Computed values

N substituting for S (site 1 of 2) in 4H-ZnS (space group P63mc) (1 in 16) was studied in DFT (PBEsol), where its lattice constant a equals 3.735 Å, its lattice parameter c equals 12.29 Å, its mean dopant-site bond length (CN = 4) equals 1.957 Å and its volume change per atom equals -3.035 %.